Simulation summary

Crystal & Case & Functional & Remark & Bond length F-Hf [Å] \\
\hline
fluorinated monoclinic HfO2(-111), with 18.3 F per nm² & surface F atom (bonded to Hf; 0.5 Å below the adsorbate-free surface's top heavy atom) beside intact adsorbed MeSH, coverage 0.76 per nm² & r2SCAN+rVV10 & the surface is metastable, as it has a lower form; a bond of the surface opens & 1.91 \\